Computed values

Compound	Space group	Functional	Reflectivity at 450 nm [%]	Reflectivity at 550 nm [%]	Reflectivity at 633 nm [%]	Reflectivity at 650 nm [%]
TiTe	No. 194	DFT (r2SCAN)	31	32	33	34
Pt₃Rh₃Sc₂	No. 47	DFT (r2SCAN)	57	47	61	63
AlFe₂	No. 141	DFT (r2SCAN)	50	54	60	61
ScSi2	Cmcm	DFT (r2SCAN)	47	52	55	56